Calculated properties

1. Zr3TaSi8 (space group C222): MS2 electronic DOS in a window of about ±0.4 eV centered on the Fermi energy 0.242 states/eV per atom